Simulation summary

HSE06 predicts that a nitrogen-on-boron antisite defect next to an aluminum atom occupying a boron lattice site in hexagonal BN (at the measured lattice, charge +1, spin 1/2, about C1 symmetry, nucleus: N with 3 N at 1.34 to 1.40 Å, part of the defect and with the most spin) has a ¹⁴N Fermi contact hyperfine constant of 43.8 MHz, a ¹⁴N anisotropic hyperfine constant b (A∥ = a + 2b) of 31.7 MHz, a ¹⁴N nuclear quadrupole coupling constant of -5.59 MHz, an electric field gradient asymmetry parameter of 0.13, a net spin within the atom's Voronoi cell of 0.460 electrons and a l = 0 projected spin population in the atom's PAW sphere of 0.021 electrons.
r²SCAN-D4/SMD//B3LYP-D4 gives the aqueous cleavage of the Si-Si bond of SiH(SiH3)(OH)-SiH3 (a cluster model of silicon) by F⁻ with NH4⁺ (3 further explicit waters, etchant at 1 mol/L, its parts already together, an alternative to the lowest path found, associative path) (remark: this method missed its lab check) a largest free energy barrier at 25 °C measured from the reactants or any preceding minimum of 68.1 kJ mol⁻¹.